First-principles data

## O interstitial near the SiO2/Si3N4 interface, d = 2.9 Å from interface 1 into a-Si3N4, bonding: 2 Si (q = +1), 2 Si (q = -2)
r²SCAN results
remark: one site in one model; includes a wider rearrangement of the stack; the same calculation in HSE06 missed its lab check
transition level above valence band of amorphous Si3N4 (0/-2): 2.27 eV